Simulation summary

Q: What does r2SCAN+rVV10 give for NaBI4 (Cmcm, #63)?
A: The net magnetization is 0.00 μB per atom.

Task: estimate the r2SCAN+rVV10 result for YSc2I4Br2 (P-3m1, #164) (remark: the magnetic order is undecided).
Answer: net magnetization 0.11 μB per atom

Task: estimate the r2SCAN meta-GGA result for Lu3In3SiF22 (R-3).
Answer: net magnetization 0.00 μB per atom

Q: What does r2SCAN+rVV10 give for Cd2WS4Br2 (Cm, #8)?
A: The net magnetization is 0.00 μB per atom.

Q: What does r2SCAN meta-GGA give for ZrPtAl (P-62m)?
A: The net magnetization is 0.00 μB per atom.

Q: What does r2SCAN meta-GGA give for KNb2S4 (Pmm2) (remark: the magnetic order is undecided)?
A: The net magnetization is 0.01 μB per atom.

Q: What does HSE06 hybrid DFT give for Ga2Si2O7 (C2/m, #12)?
A: The net magnetization is 0.00 μB per atom.

Task: estimate the GGA-PBEsol result for ZrTiTlC (P-3m1).
Answer: net magnetization 0.00 μB per atom

Q: What does r2SCAN meta-GGA give for YNiGe3 (Cmmm, #65)?
A: The net magnetization is 0.00 μB per atom.

Q: What does GGA-PBEsol give for LuRh2B2 (I4/mmm, #139)?
A: The net magnetization is 0.00 μB per atom.

Task: estimate the r2SCAN+D4 result for P-copper tungsten sulfide.
Answer: net magnetization 0.00 μB per atom

Q: What does r2SCAN meta-GGA give for TaO2Cl (tantalum dioxychloride) (Cmcm, #63)?
A: The net magnetization is 0.00 μB per atom.

Task: estimate the r2SCAN meta-GGA result for LiPdZnIn (F-43m, #216).
Answer: net magnetization 0.00 μB per atom

Task: estimate the r2SCAN+rVV10 result for Na2CdSnS4 (P2/m).
Answer: net magnetization 0.00 μB per atom

Task: estimate the r2SCAN+rVV10 result for Cs2SnCl4 (I4/mmm).
Answer: net magnetization 0.00 μB per atom

Task: estimate the r2SCAN+rVV10 result for BaCaSn (Pnma, #62).
Answer: net magnetization 0.00 μB per atom

Q: What does GGA-PBEsol give for NiAs2 (Fm-3m)?
A: The net magnetization is 0.00 μB per atom.

Q: What does r2SCAN+rVV10 give for Fe3Rh2Ge (P-3m1, #164)?
A: The net magnetization is 1.67 μB per atom.

Task: estimate the r2SCAN meta-GGA result for LaCu4AuP2 (P4/mmm).
Answer: net magnetization 0.00 μB per atom

Q: What does r2SCAN+rVV10 give for K2CaSnTe4 (I-42m)?
A: The net magnetization is 0.00 μB per atom.

Task: estimate the r2SCAN+rVV10 result for TlCu3Se2 (C2/m, #12).
Answer: net magnetization 0.00 μB per atom

Task: estimate the r2SCAN meta-GGA result for Na2As2SeS3 (P1, #1).
Answer: net magnetization 0.00 μB per atom

Q: What does GGA-PBE give for KLiSn4Te5 (I-4, #82)?
A: The net magnetization is 0.00 μB per atom.

Task: estimate the r2SCAN+rVV10 result for La3TaBi2Sb3 (P63/mcm, #193).
Answer: net magnetization 0.00 μB per atom